First-principles data

m-hafnium(IV) oxide, defect pair of Ba substituting for Hf and In substituting for Hf (Ba(Hf)–In(Hf)) by PBE0 (remark: the host may rearrange around Ba_Hf–In_Hf(-1)) -> (-/3-) defect level above the top of the valence band 2.47 eV